DFT results

crystal & symmetry & case & theory & surface energy σ [J m-2] \\
\hline
InAsS4 & I-4 & (211) surface & r²SCAN & 0.30 \\